IrPt2CuAl8 [C222], neutral Cu-on-Pt antisite (next to 8 Al and 2 Ir), 36-atom cell by r²SCAN+SOC → density of states within about 0.4 eV of the Fermi level 0.384 states/eV per atom
h-TiAl$_2$, Sb$_{\mathrm{Ti}}$ defect, 1 in 12 by HSE06 → density of states within about 0.4 eV of the Fermi level 0.353 states/eV per atom